Calculated properties

With r2SCAN, we obtain for Rb4HCl2Br in P2/m (-0.5% uniaxial strain along [100]) (remark: without LO-TO splitting) a highest optical phonon frequency at Γ of 446 cm^-1.
Calculations on CdMgSi2P4 in I-4 (+2.4% equibiaxial strain in (001), other strain components zero) with PBEsol (remark: without LO-TO splitting) yield a highest optical phonon frequency at Γ of 450 cm^-1.